Simulation summary

Compound, Symmetry, Functional, Result
PbScPuO6, #163, r2SCAN meta-GGA, distance to the next valence band of its spin 0.00 eV
Y2Cu3AuGe4, P-4m2, r2SCAN meta-GGA, interband ε2 (3 eV) 14; interband ε2 (5 eV) 9.1